compound & space group & functional & result \\
\hline
Li-Ca-Al compound LiCaAl2 & R-3m & GGA-PBEsol & ω_ln 21.3 meV; London magnetic penetration depth of the defect-free crystal 51 nm; ξ_clean 1688 nm; λ_ep⟨(ħω)²⟩ 246 meV² \\
Lu-Zr-Pd compound LuZrPd2 & Fm-3m & GGA-PBEsol & ω_ln 7.0 meV; London magnetic penetration depth of the defect-free crystal 54 nm; ξ_clean 111 nm; relative width of the superconducting gap distribution on the Fermi surface 35 %; λ_ep⟨(ħω)²⟩ 70 meV² \\
rhodium hydride Rh2H3 & P-4m2 & GGA-PBEsol & ω_ln 14.6 meV; London magnetic penetration depth of the defect-free crystal 48 nm; ξ_clean 296 nm; relative width of the superconducting gap distribution on the Fermi surface 72 %; λ_ep⟨(ħω)²⟩ 1677 meV² \\
titanium niobium carbide Ti2NbC3 & P63/mmc & GGA-PBEsol & ω_ln 36.2 meV; London magnetic penetration depth of the defect-free crystal 77 nm; ξ_clean 20 nm; relative width of the superconducting gap distribution on the Fermi surface 31 %; λ_ep⟨(ħω)²⟩ 1691 meV² \\
half-Heusler LiAuSb & - & GGA-PBEsol & ω_ln 10.1 meV; London magnetic penetration depth of the defect-free crystal 37 nm; ξ_clean 3470 nm; λ_ep⟨(ħω)²⟩ 117 meV² \\
hcp MoH & - & GGA-PBEsol & ω_ln 25.2 meV; London magnetic penetration depth of the defect-free crystal 49 nm; ξ_clean 237 nm; relative width of the superconducting gap distribution on the Fermi surface 28 %; λ_ep⟨(ħω)²⟩ 931 meV² \\
tetragonal YC2 & I4/mmm & GGA-PBEsol & ω_ln 25.5 meV; London magnetic penetration depth of the defect-free crystal 35 nm; ξ_clean 351 nm; relative width of the superconducting gap distribution on the Fermi surface 25 %; λ_ep⟨(ħω)²⟩ 1111 meV² \\
YTe & P4/nmm & GGA-PBEsol & ω_ln 9.6 meV; London magnetic penetration depth of the defect-free crystal 58 nm; ξ_clean 1396 nm; λ_ep⟨(ħω)²⟩ 62 meV² \\
Rh-Hg compound RhHg2 & Fm-3m & GGA-PBEsol & ω_ln 7.9 meV; λ_ep⟨(ħω)²⟩ 28 meV²; B_c(0 K) 0 mT \\
MgAlB4 & P6/mmm & r²SCAN & ω_ln 60.8 meV; λ_ep⟨(ħω)²⟩ with the r²SCAN functional 1436 meV² \\
Li-Zn compound Li5Zn4 & P-3m1 & GGA-PBEsol & ω_ln 16.2 meV; London magnetic penetration depth of the defect-free crystal 35 nm; ξ_clean 1400 nm; λ_ep⟨(ħω)²⟩ 258 meV² \\
strontium gallium silicide SrGa2Si & Cmcm & GGA-PBEsol & ω_ln 14.5 meV; London magnetic penetration depth of the defect-free crystal 57 nm; ξ_clean 2591 nm; λ_ep⟨(ħω)²⟩ 158 meV² \\